Calculated properties

Task: estimate the r²SCAN+rVV10 on r²SCAN geometries result for one impact of a neutral 25 eV F atom on chlorine-terminated silicon (100) in the 2×1 reconstruction (one Cl at each end of every dimer) (incident along the normal, aimed at a point 0.1 Å from the highest Si atom, on a line that passes 0.75 Å from Cl 1.9 Å above the top and 0.10 Å from Si at the top, slab at 0 K, at the moment of the greatest force on the projectile) (remark: not checked against measurements; one trajectory, not a mean).
Answer: P.E. w.r.t. the resting slab and a non-interacting projectile 9.41 eV